formula	functional	remark	Ti-N separation at the saddle point for the dissociating bond [Å]	N-H separation at the saddle point for the nascent bond [Å]	magnitude of the imaginary frequency at the transition state in the rigid-slab approximation [1/cm]	net QTAIM charge on the adsorbate in the transition state [e]	zero-point vibrational energy correction to the forward reaction barrier [eV]
reaction Ti(N(CH3)2)* + H* → Ti* + HN(CH3)2* on N/Ti-terminated TiN(100)	rev-vdW-DF2	the saddle is only one stage's, and another may be higher; DFT didn't follow the whole path	3.82	1.02	110	0.37	0.15